tetragonal ZrNbGe2Sb2 [P4mm], -2% (001) biaxial strain | HSE06 hybrid DFT | lowest optical phonon frequency at Γ (imaginary shown as negative) 110.2 cm-1
MgHgSe2 [I-42d], +1% uniaxial strain along [001] | PET-OMat-S (machine-learned potential) | lowest optical phonon frequency at Γ (imaginary shown as negative) 29.99 cm-1
cubic IrPdCuAl [F-43m] | PET-OMat-S (machine-learned potential) | lowest optical phonon frequency at Γ (imaginary shown as negative) 148.0 cm-1
tetragonal MgZnGeS4 [I-4], uniaxial ε_[110] = +2.4%, ε_⊥ = 0 | DFT (PBEsol) | lowest optical phonon frequency at Γ (imaginary shown as negative) 101.2 cm-1 | average ε_∞ 5.719 | directionally averaged long-wavelength refractive index 2.391
cubic MgZr3C [Pm-3m] | WC | lowest optical phonon frequency at Γ (imaginary shown as negative) 173.3 cm-1
Cs2ZnF5 [P4/mmm], +2% biaxial strain in the (001) plane, other dimensions held | MACE-MPA-0 (machine-learned potential) | lowest optical phonon frequency at Γ (imaginary shown as negative) -64.87 cm-1
AgGeP [R3m] | SOGGA | lowest optical phonon frequency at Γ (imaginary shown as negative) 61.80 cm-1
La3SnO [Pm-3m] | DFT-LDA | lowest optical phonon frequency at Γ (imaginary shown as negative) 94.85 cm-1
In6As5N [P31m], +0.5% biaxial strain in the (10-10) plane | r2SCAN meta-GGA | lowest optical phonon frequency at Γ (imaginary shown as negative) 46.68 cm-1
trigonal Tl2ZrF6 [P-3m1], +1% (0001) biaxial strain | DFT (PBEsol) | lowest optical phonon frequency at Γ (imaginary shown as negative) -30.15 cm-1 | average ε_∞ 3.049 | directionally averaged long-wavelength refractive index 1.746 | optical anisotropy Δn (n_e − n_o) -0.040
MnPd2Pb [Fm-3m], -1.2% biaxial strain in the (001) plane | DFT (PBEsol) | lowest optical phonon frequency at Γ (imaginary shown as negative) 92.13 cm-1
orthorhombic Bi2TiO5 [Cmc2_1] | PET-OMat-S (machine-learned potential) | lowest optical phonon frequency at Γ (imaginary shown as negative) 59.16 cm-1